GeLa2Sb [Cmcm, no. 63] by r2SCAN+rVV10 => density of states at the Fermi energy including spin-orbit interaction 0.50 per eV per atom